Computed values

compound, symmetry, system, functional, remark, result
tetragonal Ta4W3 intermetallic, I4/mmm, "neutral tungsten-on-tantalum antisite (W_Ta) (next to 9 Ta and 5 W), 35-atom cell", r2SCAN+SOC, -, N(E) within ~0.4 eV of EF 0.794 states/eV per atom
Rb2CdGe, Cmcm, "P substituting for Ge, 1 in 8", PET-OMat-S (machine-learned potential), -, ΔE_sub -0.43 eV
NbGaF6, Fm-3m, -, DFT (PBEsol), -, calculated minimum vertical band gap 3.165 eV
orthorhombic Cd2Zn3S3Se2(1 0 0) slab, Imm2, 6.0 Å film, WC, doubtful: it includes the strain energy of another functional's geometry, surface energy σ 0.54 J m-2
orthorhombic V2RhPt3 intermetallic, Pmm2, "(1 1 0)-oriented surface, 8.7 Å film", DFT (PBEsol), -, N(E) within ~0.2 eV of EF 1.109 states/eV per atom
tetragonal zirconium titanium nitride (Zr3Ti2N5), I4/mmm, "(0 0 1)-oriented surface, 11.1 Å film", HSE06 hybrid DFT, doubtful, WF 1.92 eV
monoclinic Au3Ag4 intermetallic, C2/m, -, EAM (force field), -, incompressibility 116 GPa
triclinic Bi2CN17, P1, close pair, DFT-LDA, doubtful: it includes the strain energy of another functional's geometry, pairwise interaction energy ΔE_int (positive = repulsive) -1.770 eV